When a (100)-oriented surface of CaAuGa (No. 44) (9.0 Å film) is calculated with rMS-RPBEl, the average DOS within approximately ±0.2 eV of the Fermi level is 0.504 states/eV per atom.
We ran DFT (r2SCAN) on Fe₅PtPd₄ (No. 123) and found that its cell volume per atom is 13.7 A^3/atom.